Simulation summary

| Compound | System | Theory | Remark | Principal HFCC A(⁷³Ge), smallest in magnitude [MHz] | Intermediate-magnitude principal value of the ⁷³Ge hyperfine tensor [MHz] | Largest-magnitude principal value of the ⁷³Ge hyperfine tensor [MHz] |
|---|---|---|---|---|---|---|
| Ge | defect pair of a substitutional indium impurity and a substitutional sulfur impurity, at the measured lattice, charge 0, spin 1/2, about C3v symmetry, nucleus: Ge with 4 Ge at 2.45 to 2.46 Å, 2.45 Å from the atom with the most spin, mean of 6 alike | hybrid DFT (HSE06) | the cell is far too small for this state; sensitive to the k-mesh; the isotropic part lacks core polarization | -5.84 | -6.37 | -7.47 |